Computed values

compound; space group; system; theory; result
trigonal B3P2Sb; P3m1, no. 156; ε_biax = +1% in the (0001) plane; DFT (r2SCAN); calculated band gap 0.50 eV
trigonal sodium rhodium sulfide (NaRhS2); P-3m1, no. 164; -; WC; harmonic mean of the directional hole effective masses 1.308 m_0